Calculated properties

At the HSE06 ΔSCF on r²SCAN geometries level, the nearest metal to an H on metal at an O vacancy holding one H (charge -1; with two electrons trapped on metals) in low-density a-InGaZnO₄ (ρ = 5.24 g/cm³) (remark: not checked against measurements; a learned potential made the glass; without the cell's charged background, about 0.2 eV higher per unit of positive charge; some sites may ionize in a larger cell; most sites are probably less stable than at charge +1) shows a ΔE_B(Zn 2p) relative to the Zn average in the defect-free film (mean of 8 sites where the atom is Zn) of 0.01 eV, a minimum Zn 2p core-level binding-energy shift over 8 Zn sites (relative to the Zn mean in the defect-free film) of -0.63 eV and a Zn 2p core-level shift (CLS) from the mean Zn 2p BE of the defect-free film, maximum across the 8 sites that are Zn of 0.55 eV.